Calculated properties

According to harmonic transition-state theory on RPBE//rev-vdW-DF2, the reaction Ti(N(CH3)2)2Cl2* → Ti(N(CH3)2)2Cl* + Cl* on Al-terminated Al3Ti(110) precovered with 5.0 C2H5 per nm² (1.4 nm² cell) (remark: only an estimate, as no saddle converged; may be too fast, as any rise to the separated fragments isn't counted) has a log10 of the reaction probability per collision from the gas (300 °C, if the layer doesn't block it) of -28.8. According to harmonic transition-state theory on optB88-vdW//rev-vdW-DF2, MoO₂I₂* → MoO₂I* + I* on Mo(321) precovered with 5.4 I/nm² (1.11 nm² of surface per periodic cell) (remark: the same calculation in rev-vdW-DF2 missed its lab check on clean surfaces' barriers; the saddle has no imaginary mode on a rigid slab; the layer rearranges into a higher form than its reference, and a lower one may exist; may be too fast, as any rise to the separated fragments isn't counted) has a log10 of the reaction probability per collision from the gas (300 °C, if the layer doesn't block it) of 0.0. According to harmonic transition-state theory on RPBE//rev-vdW-DF2, the reaction Ru(CH2CHCH2)2(cod)* → Ru(CH2CHCH2)2* + cod* on Ru(0001) precovered with 7.5 NH per nm² (1.59 nm² cell, cod: 1,5-cyclooctadiene) (remark: the layer has a lower arrangement that the search missed; may be too fast, as any rise to the separated fragments isn't counted) has a log10 of the reaction probability per collision from the gas (300 °C, if the layer doesn't block it) of -22.5. According to harmonic transition-state theory on r²SCAN+rVV10//rev-vdW-DF2, the reaction Ir(cod)(Cp)* → Ir(cyclo[CCHCHCHCH])(cod)* + H* on Ir(111) precovered with 5.6 CO per nm² (1.61 nm² cell, cod: 1,5-cyclooctadiene) (remark: the same calculation in rev-vdW-DF2 missed its lab check on clean surfaces' barriers; the barrier may be too low, as DFT didn't follow the whole path; any barrier to entering the layer is left out; may be too fast, as any rise to the separated fragments isn't counted) has a log10 of the reaction probability per collision from the gas (300 °C, if the layer doesn't block it) of 0.0. According to harmonic transition-state theory on r²SCAN+rVV10//rev-vdW-DF2, the reaction PtCl2(CO)2* → PtCl2(CO)* + CO* on Si-terminated PtSi(011) (axes b < a < c) precovered with 3.8 N(CH3)2 per nm² (1.58 nm² of surface per periodic cell) (remark: the same calculation in rev-vdW-DF2 missed its lab check on clean surfaces' barriers; any barrier to entering the layer is left out; DFT didn't follow the whole path; may be too fast, as any rise to the separated fragments isn't counted) has a log10 of the reaction probability per collision from the gas (300 °C, if the layer doesn't block it) of 0.0. At the harmonic transition-state theory on optB88-vdW//rev-vdW-DF2 level, the reaction Rh(Me-amd)(CO)2* → Rh(Me-amd)(CO)* + CO* on Rh(111) precovered with 6.4 CH3 per nm² (1.57 nm² cell, Me-amd: N,N'-dimethylacetamidinate) (remark: the same calculation in rev-vdW-DF2 missed its lab check on clean surfaces' barriers; the saddle has no imaginary mode on a rigid slab; any barrier to entering the layer is left out; may be too fast, as any rise to the separated fragments isn't counted) shows a log10 of the reaction probability per collision from the gas (300 °C, if the layer doesn't block it) of 0.0. According to harmonic transition-state theory on optB88-vdW//rev-vdW-DF2, the reaction SiH2I2* → SiH2I* + I* on Si-terminated C54-TiSi2(111) precovered with 3.7 N(CH3)2 per nm² (1.36 nm² cell) (remark: the same calculation in rev-vdW-DF2 missed its lab check on clean surfaces' barriers; the layer rearranges into a higher form than its reference, and a lower one may exist; any barrier to entering the layer is left out) has a log10 of the reaction probability per collision from the gas (300 °C, if the layer doesn't block it) of -5.4. At the harmonic transition-state theory on rev-vdW-DF2 level, the surface reaction MoO₂Cl₂_ad → MoOCl₂_ad + O_ad on Si-terminated MoSi₂(112) (tetragonal phase) in the presence of 7.3 coadsorbed H per nm² (1.24 nm² of surface per periodic cell) (remark: this method missed its lab check on clean surfaces' barriers; the surface itself rearranges; the layer rearranges into a higher form than its reference, and a lower one may exist; may be too fast, as any rise to the separated fragments isn't counted) shows a log10 of the reaction probability per collision from the gas (300 °C, if the layer doesn't block it) of 0.0.